Calculated properties

formula & symmetry & case & method & remark & result \\
\hline
Cs2ORb4 & I4/mmm & - & DFT (r2SCAN) & - & width of the clear window above the lowest plasmon 11.28 eV; width of the hyperbolic range of photon energy 0.00 eV; chroma C* 38; lightness L* 63; redness a* 5; yellowness b* 37 \\
GeIn2S & I-42d & - & HSE06+D3 & - & energy of formation -0.26 eV per atom \\
O10Sn3Ti2 & Cmm2 & - & DFT (r2SCAN) & - & density 5.92 g/cm³; energy above competing phases 32 meV/atom; cohesive energy 5.56 eV/atom \\
MnTi & Pm-3m & - & DFT (r2SCAN) & the magnetic order is undecided & net moment 0.47 μB per atom \\
tetragonal AlPt3 & P4/mbm & - & r²SCAN, from the Fermi surface & - & mean plasma frequency 3.86 eV \\
gamma-molybdenum monocarbide(10-11) surface & - & - & DFT (r2SCAN) & - & surface energy 3.52 J/m² \\
MoO6Sn3 & C2/c & - & HSE06, with r²SCAN's spin-orbit correction & - & calculated band gap in the photodiode 2.19 eV \\
La3MgO & Pm-3m & - & r²SCAN+rVV10, from the optical spectrum & - & plasma energy of the free electrons 4.47 eV \\
Al2NNb3(110) surface & P4132 & - & DFT (r2SCAN) & - & surface energy 2.31 J/m² \\
Mg2CdZn2Te5 & C2 & temperature: 300 & DFT (r2SCAN) & - & lattice thermal conductivity along c at 300 K by the Boltzmann equation in r2SCAN 6.61 W/(m K); rise in the lattice thermal conductivity in r2SCAN at 300 K with one isotope of each element 2.11 % \\
Fe5Ni3 & Cmmm & - & DFT (r2SCAN) & - & ratio of the second-greatest to the greatest of the three principal plasma energies 0.99; share of sunlight that a flat surface absorbs 35 %; transmittance of daylight through a film 10 nm thick 22 %; plasmonic quality −ε1/ε2 at 633 nm 0.19; reflectance at 633 nm 59 %; contrast of the reflectance between polarisations at 633 nm 6 points \\
fcc B6Fe23 & - & - & DFT (r2SCAN) & - & energy of formation -0.12 eV per atom \\